First-principles data

| crystal | space group | method | result |
|---|---|---|---|
| lithium niobite (LiNbO2) | - | rev-vdW-DF2 | formation energy -2.56 eV per atom |
| RbNaTiO3 | Cmcm | r²SCAN+rVV10 | density 3.86 g/cm^3; energy relative to competing phases -20 meV atom⁻¹; E_coh 5.28 eV per atom |